DFT results

According to optB88-vdW, Mg2ZnSSeTe (#5) (remark: doubtful) has an orientationally averaged effective hole mass (harmonic average) of 0.654 m_0. At the PBEsol+D3 level, K2SrSiO4 (#121) (remark: doubtful) shows an orientationally averaged effective hole mass (harmonic average) of 2.411 m_0. At the PBEsol level, In3CuCl4 (#121) shows an orientationally averaged effective hole mass (harmonic average) of 1.931 m_0. At the r2SCAN+D3(BJ)-ATM level, SrCaMgSe3 (#15) shows an orientationally averaged effective hole mass (harmonic average) of 0.448 m_0 and a highest zone-center phonon frequency of the computed cell of 253.3 cm^-1.